NbMo (space group P4/nmm), (100) surface, 6.8 Å film; PET-OMAD-S (machine-learned potential); surface energy per unit area: 2.67 J m-2